formula; space group; functional; result; expt.
LiTiPd2; I4/mmm; DFT-r2SCAN; "ρ_calc 7.79 g cm⁻³; cohesive energy 4.14 eV per atom; density of states at the Fermi level 0.549 per eV per atom"; -
LiPt2Ge; Fm-3m; DFT-r2SCAN; "ρ_calc 14.08 g cm⁻³; density of states at the Fermi level 0.49 per eV per atom"; -
RbAl3Te5; Cm; r2SCAN+rVV10; "ρ_calc 4.33 g cm⁻³; energy relative to competing phases 26 meV/atom; cohesive energy 3.43 eV per atom"; -
Ca3Ru(CN)4; R3m; r2SCAN+rVV10; "ρ_calc 2.84 g cm⁻³; energy relative to competing phases 184 meV/atom; cohesive energy 5.86 eV per atom"; -
LaRu4Ir4Ga8; I4/mmm; DFT-r2SCAN; "ρ_calc 11.98 g cm⁻³; energy relative to competing phases 38 meV/atom; cohesive energy 5.22 eV per atom; density of states at the Fermi level 0.50 per eV per atom"; -
TmAg2AsS4; P2; r2SCAN+rVV10; "ρ_calc 5.88 g cm⁻³; energy relative to competing phases 47 meV/atom"; -
CsInCl2F2; P4/mmm; DFT-r2SCAN; ρ_calc 3.87 g cm⁻³; -
xenon dichloride (XeCl2); P2/c; r2SCAN+D3; "ρ_calc 2.87 g cm⁻³; energy relative to competing phases 11 meV/atom"; -
K2Ba2Pt; P3m1; r2SCAN+rVV10; "ρ_calc 3.31 g cm⁻³; energy relative to competing phases 63 meV/atom; cohesive energy 2.82 eV per atom; density of states at the Fermi level 0.72 per eV per atom"; -
Ag2BaSiSe4; I222; DFT-r2SCAN; "ρ_calc 5.46 g cm⁻³; energy relative to competing phases -32 meV/atom; cohesive energy 3.75 eV per atom"; Ag2BaSiSe4 (tetragonal, I-42m): density 5.631 g/cm³ (calculated from X-ray cell)
CsPd2Se3; R-3m; r2SCAN+rVV10; "ρ_calc 5.86 g cm⁻³; energy relative to competing phases 4 meV/atom; cohesive energy 3.68 eV per atom"; -
NiAuAl4; I41/amd; DFT-r2SCAN; "ρ_calc 6.08 g cm⁻³; energy relative to competing phases 37 meV/atom; cohesive energy 4.21 eV per atom; density of states at the Fermi level 0.39 per eV per atom"; -
AgGaTeSe; Cc; r2SCAN+rVV10; "ρ_calc 5.86 g cm⁻³; energy relative to competing phases 12 meV/atom; cohesive energy 3.25 eV per atom"; -
Be2AlTe2Cl3; C2; r2SCAN+rVV10; "ρ_calc 3.36 g cm⁻³; energy relative to competing phases 95 meV/atom; cohesive energy 3.65 eV per atom"; -
Th2PbSb; R-3m; r2SCAN+rVV10; "ρ_calc 10.02 g cm⁻³; energy relative to competing phases 7 meV/atom; cohesive energy 5.43 eV per atom; density of states at the Fermi level 0.54 per eV per atom"; -
LaPtIn; P-62m; DFT-r2SCAN; "ρ_calc 10.35 g cm⁻³; energy relative to competing phases -62 meV/atom; cohesive energy 5.11 eV per atom; density of states at the Fermi level 0.79 per eV per atom"; -
BiScO4; Cmmm; DFT-r2SCAN; "ρ_calc 6.83 g cm⁻³; energy relative to competing phases 22 meV/atom; cohesive energy 5.08 eV per atom"; -
sodium indate (NaInO2); R-3m; r2SCAN+rVV10; "ρ_calc 5.77 g cm⁻³; energy relative to competing phases -181 meV/atom; cohesive energy 4.30 eV per atom"; -
Sc2CSb; P63/mmc; DFT-r2SCAN; "ρ_calc 5.16 g cm⁻³; cohesive energy 5.43 eV per atom; density of states at the Fermi level 0.266 per eV per atom"; -
LiTe3; I4/mmm; r2SCAN+rVV10; "ρ_calc 5.55 g cm⁻³; cohesive energy 2.66 eV per atom; density of states at the Fermi level 0.245 per eV per atom"; LiTe3 (trigonal, P-3c1): density 5.53 g/cm³ (X-ray density)
Cd4AsSe2Cl; Pmn21; DFT-r2SCAN; "ρ_calc 5.11 g cm⁻³; energy relative to competing phases 26 meV/atom; cohesive energy 2.36 eV per atom"; -
barium monoferrite (BaFe2S4); I4/m; DFT-r2SCAN; "ρ_calc 3.90 g cm⁻³; energy relative to competing phases 9 meV/atom; cohesive energy 4.48 eV per atom"; -
sodium aluminum molybdate (NaAlMo2O8); C2/c; DFT-r2SCAN; "ρ_calc 3.66 g cm⁻³; energy relative to competing phases -2 meV/atom; cohesive energy 5.63 eV per atom"; density 3.638 g/cm³ (monoclinic, theoretical density from crystal structure)
SrPtI6; C2/c; r2SCAN+rVV10; "ρ_calc 5.84 g cm⁻³; cohesive energy 2.92 eV per atom"; -